First-principles data

| Compound | Symmetry | System | Theory | Calculated band gap [eV] |
|---|---|---|---|---|
| hydrogen bromide phase III | - | under an applied pressure of 1 GPa | SCAN0 | 6.98 |
| Sr4CdHgAs4 | Cm | - | HISS | 1.13 |